Simulation summary

## otherwise H-covered 4H-SiC(0001) with bilayer steps, reaction F* + H* → HF(g) (recombinative desorption) at an atom of a step's edge and the lower terrace's nearest (C-F and Si-H), 2.62 nm² cell
RPBE//r2SCAN+rVV10 results
remark: not checked against measurements
reaction energy to the separated products: 1.64 eV
ΔE_r to the adsorbed product state, prior to desorption: 1.59 eV
E_des of the gaseous product: 0.05 eV